{"compound": "PtPdK2O4", "space_group": "Amm2", "method": "r2SCAN shifted to the HSE06 gap", "direct absorption edge (α = 10 μm⁻¹) [eV]": 1.79, "ideal solar cell efficiency for a 0.5 μm thick absorber with direct absorption only [%]": 28.3}
{"compound": "Sr(ClO3)2", "space_group": "Fdd2", "method": "r²SCAN", "splitting of the top two valence bands [eV]": 0.00}
{"compound": "Ra2Cu3O4Br2", "space_group": "I4/mmm", "method": "r2SCAN+U", "zz component of the Br electric-field-gradient tensor in its principal axis system [×10²¹ V/m²]": 5.71, "asymmetry parameter of the electric field gradient at Br": 0.00, "absolute value of eQV_zz/h at the bromine nucleus [MHz]": 42.6, "Br NQR frequency ν_NQR (highest line) [MHz]": 21.3}
{"compound": "LiCrHfSe4", "space_group": "P2/m", "method": "r²SCAN", "electron effective mass along the b axis [m_0]": 0.22, "electron effective mass along an axis tilted 2 degrees from [101] [m_0]": 1.9, "electron effective mass along an axis tilted 2 degrees from [10−1] [m_0]": 13}